Computed values

- zinc-blende ZnS (F-43m), interstitial Ti: r2SCAN meta-GGA (remark: the guest may have taken a host atom's site) Bader charge of the Ti atom in charge state 0 1.34 e